tetragonal Ba2AgZn4Ge3 in No. 115; r²SCAN; ε1 at 633 nm 6.2; imaginary part of the dielectric function at 633 nm 23
triclinic PbC4NH5S2 in No. 2; r²SCAN; EFG tensor eigenvalue Vzz for N -7.43 ×10²¹ V/m²; nitrogen electric field gradient (EFG) asymmetry parameter 0.27; N NQCC (absolute value) 3.67 MHz; highest NQR transition frequency for N 3.00 MHz; EFG tensor eigenvalue Vzz for Pb -30.9 ×10²¹ V/m²; lead electric field gradient (EFG) asymmetry parameter 0.08
MnNi6Zn3 in P21/m; r²SCAN; resistivity × MFP, worst axis 15.9 ×10⁻¹⁶ Ω m²; degree of transport spin polarisation 69 %
tetragonal UAsTe in No. 129; r2SCAN+rVV10 (remark: metallic, and in good metals electrons carry most of the heat); B/G 1.74; P-wave velocity VP 3.72 km/s; shear sound velocity 2.12 km/s; average acoustic velocity 2.36 km/s; characteristic Debye temperature Θ 238 K; lower limit of lattice thermal conductivity 0.51 W/m-K